Computed values

UPdSi in Pnma / DFT (r2SCAN) / crystal density: 10.7 g cm⁻³
Sr₅(AsO₄)₃(O₂) in #176 / DFT (r2SCAN) / crystal density: 4.55 g cm⁻³
Sr2Cu4Sn3Ge in P-4m2 / DFT (r2SCAN) / crystal density: 6.71 g cm⁻³
SrNiSnAs in Cmcm / DFT (r2SCAN) / crystal density: 6.43 g cm⁻³
Ba₆ZnIn₅ in #65 / DFT (r2SCAN) / crystal density: 5.32 g cm⁻³
Ca₂Mg(BO₃)₂ in #12 / DFT (r2SCAN) / crystal density: 3.24 g cm⁻³
BaSrCaMoO₆ in #216 / DFT (r2SCAN) / crystal density: 5.27 g cm⁻³
Sr₁₀Nb₅O₁₄N₅ in #12 / DFT (r2SCAN) / crystal density: 5.28 g cm⁻³
LiCeSn₂ in #63 / DFT (r2SCAN) / crystal density: 6.44 g cm⁻³
Ca₃Mg₃In₂Ga in #189 / DFT (r2SCAN) / crystal density: 3.45 g cm⁻³
Ba₃FeNb₂O₉ in #12 / r2SCAN+U / crystal density: 6.37 g cm⁻³
Ba₂US₆ in #137 / r2SCAN+rVV10 (remark: elastically unstable) / crystal density: 5.02 g cm⁻³
BaTiS₃ in #36 / DFT (r2SCAN) (remark: elastically unstable) / crystal density: 3.99 g cm⁻³
C20H20AgF6N4Sb in I-4 / r2SCAN+rVV10 / crystal density: 1.96 g cm⁻³
Sr2IrPtZn6 in Fm-3m / DFT (r2SCAN) / crystal density: 7.10 g cm⁻³
Sc₆RhTe₂ in #189 / DFT (r2SCAN) / crystal density: 5.26 g cm⁻³
NiC₆N₂H₄Br₂ in #26 / r2SCAN+rVV10 / crystal density: 2.58 g cm⁻³
C₅H₄NBr₃ in #12 / r2SCAN+rVV10 / crystal density: 2.60 g cm⁻³
BaAu₂BiSb in #129 / r2SCAN+rVV10 / crystal density: 10.5 g cm⁻³
Dy₃CoAlS₇ in #173 / DFT (r2SCAN) / crystal density: 5.44 g cm⁻³
Na2Ni(NH3)2(NH2)4 in I4/m / r2SCAN+rVV10 / crystal density: 1.70 g cm⁻³
AgCo₂GaF₈ in #12 / r2SCAN+U / crystal density: 4.92 g cm⁻³
Sc₅Mg₄Rh in #123 / DFT (r2SCAN) / crystal density: 3.22 g cm⁻³
Ba2CaPd4Sn3 in P-4m2 / DFT (r2SCAN) / crystal density: 7.22 g cm⁻³